Computed values

At the BEEF-vdW level, Ca substituting for Sr in Sr2Cu3O5 (Cmmm) (1 in 8) shows a density of electronic states g(E) within roughly 0.4 eV on either side of the Fermi level of 0.265 states/eV per atom. At the BEEF-vdW level, tetragonal Al2CuRh3 (P4/mmm) shows a density of electronic states g(E) within roughly 0.4 eV on either side of the Fermi level of 0.576 states/eV per atom. According to optB88-vdW, tetragonal Pt2SnY2 (P4/mbm) has a density of electronic states g(E) within roughly 0.4 eV on either side of the Fermi level of 0.507 states/eV per atom. At the WC level, tetragonal NbRu6Ta2Ti3 (P4mm) shows a density of electronic states g(E) within roughly 0.4 eV on either side of the Fermi level of 1.073 states/eV per atom. At the PBEsol level, substitutional Cu on the Co site (CuCo) (site 1 of 5) in trigonal Co5IrRu4 (P3m1) (Cu doping level: 5%) shows a density of electronic states g(E) within roughly 0.4 eV on either side of the Fermi level of 1.010 states/eV per atom, a spin polarization near the Fermi level of -23.54 %, a total spin moment per cell of 29.06 μ_B and a largest atomic spin magnetic moment of 1.706 μ_B. According to PBEsol, substitutional Al on the Sn site (AlSn) in a sheet of S4SnW (substituted fraction x = 1/6) (remark: doubtful) has a density of electronic states g(E) within roughly 0.4 eV on either side of the Fermi level of 0.379 states/eV per atom. According to PBEsol, monoclinic Ba2Cd2Sb3 (C2/m) has a density of electronic states g(E) within roughly 0.4 eV on either side of the Fermi level of 0.082 states/eV per atom. According to HSE12s, orthorhombic Br2Cl2Cs2I2Ta (Fmmm) (remark: doubtful: a missing or small moment may come from starting with too little spin, or none) has a density of electronic states g(E) within roughly 0.4 eV on either side of the Fermi level of 0.313 states/eV per atom. At the r²SCAN level, a neutral F interstitial (F(i)) in tetragonal F5PdTl2 (P4/mmm) (32-site supercell) (remark: doubtful: the k-mesh, or the interpolation on it, may be too coarse) shows a density of electronic states g(E) within roughly 0.4 eV on either side of the Fermi level of 0.092 states/eV per atom. According to r²SCAN+SOC, cubic Al4CoPt3 (Im-3m) has a density of electronic states g(E) within roughly 0.4 eV on either side of the Fermi level of 0.283 states/eV per atom, a largest atomic spin magnetic moment of 1.540 μ_B, a largest orbital moment magnitude on any atom of 0.038 μ_B and a mixing energy relative to CoAl and PtAl in the Pm-3m structure of -18.01 meV per atom. At the r²SCAN level, a neutral C interstitial in Cu6ZnAl (P-6m2) (24-atom cell) shows a density of electronic states g(E) within roughly 0.4 eV on either side of the Fermi level of 0.267 states/eV per atom. At the v2-sregTM level, monoclinic IrO5V (C2/c) shows a density of electronic states g(E) within roughly 0.4 eV on either side of the Fermi level of 0.451 states/eV per atom.